DFT results

1. clean (101)-oriented anatase-type TiO2 surface, surface Ti atom (bonded to 5 O, and to Cl of the adsorbate; 0.8 Å below the adsorbate-free surface's top heavy atom) beside reacted SiH2Cl2 (split into ClH2Si (on O and Ti) and Cl (on Ti)), surface coverage 0.86 nm⁻²: r2SCAN+rVV10 (remark: other products may be lower) d_min(Ti–O) 1.82 angstrom, longest Ti-O bond distance 2.04 angstrom, titanium–chlorine bond distance to the adsorbate 2.76 angstrom